| formula | space group | functional | calculated min. direct gap [eV] |
|---|---|---|---|
| NaRhSe2 | No. 160 | revTPSS | 0.793 |